First-principles data

Crystal  Symmetry  Case  Functional  Result
ScInGa₂O₆  R3  -  DFT-PBEsol  lowest zone-centre optic mode frequency (negative when imaginary) 149.5 1/cm; ⟨ε∞⟩ 4.676; static refractive index n(0) averaged over directions 2.163; optical anisotropy Δn (ne − no) -0.060
fluorite-type CoSi2  Fm-3m  -  DFT-PBEsol  lowest zone-centre optic mode frequency (negative when imaginary) 340.1 1/cm
1T-SnSe2  P-3m1  +3% uniaxial strain along [1-100], other dimensions held  revPBE+D3(BJ)  lowest zone-centre optic mode frequency (negative when imaginary) 131.1 1/cm
C₃Si₂  R3m  -  DFT-PBEsol  lowest zone-centre optic mode frequency (negative when imaginary) 139.1 1/cm
Sc₄InN₅  R3̄m  -  PET-OMAD-S (machine-learned potential)  lowest zone-centre optic mode frequency (negative when imaginary) 99.56 1/cm
HgZn₅Te₆  Pm  -  Stillinger-Weber (force field)  lowest zone-centre optic mode frequency (negative when imaginary) 40.93 1/cm
MgCdPCl  Pmm2  -  PET-OMat-S (machine-learned potential)  lowest zone-centre optic mode frequency (negative when imaginary) 54.66 1/cm
hunchunite (Au₂Pb)  -  +0.8% biaxial strain in the (001) plane  EAM (force field)  lowest zone-centre optic mode frequency (negative when imaginary) 43.68 1/cm
VMoH  Cm  -  PET-OMat-S (machine-learned potential)  lowest zone-centre optic mode frequency (negative when imaginary) 174.9 1/cm
NiZnS₂  C2/m  -  PET-OMat-S (machine-learned potential)  lowest zone-centre optic mode frequency (negative when imaginary) -66.95 1/cm
LiBaScTeO6  F-43m  -  DFT (r2SCAN)  lowest zone-centre optic mode frequency (negative when imaginary) -312.0 1/cm
La₂GaInO₆  R3̄  -  DFT-PBE  lowest zone-centre optic mode frequency (negative when imaginary) 59.88 1/cm